* Cu2O(100) with 5.6 bridging OH per nm² (a model of copper's native oxide), carrying the product of O-H* + Ru(EtCp)(dmpd) → O-Ru(EtCp)* + Hdmpd, reaction Ru(EtCp)* + H2 → RuH* + EtCpH, 1.43 nm² cell: r²SCAN+rVV10 (remark: the precursor's own reaction is doubtful) final-state (FS) bond length of the new Ru–H bond 1.61 Å
* β-Si3N4(0001) with 6.0 OH and 6.0 NH per nm², carrying the product of O-H* + Ru(PhEt)(Et-chd) → O-Ru(PhEt)(Et-chd·H)*, reaction Ru(PhEt)(Et-chd·H)* + H2 → RuH(PhEt)* + Et-chd·H2, 1.50 nm² cell: r²SCAN+rVV10 (remark: the slab has a lower form) final-state (FS) bond length of the new Ru–H bond 1.54 Å